Q: What does r²SCAN give for an O atom (bonded to 2 Ga and 2 Zn at 1.83 to 2.38 Å) in a-InGaZnO4 (pristine, quenched model 6) (remark: such values missed their lab check; a learned potential made the glass)?
A: The ¹⁷O C_Q is -4.25 MHz and the quadrupole asymmetry parameter η is 0.56.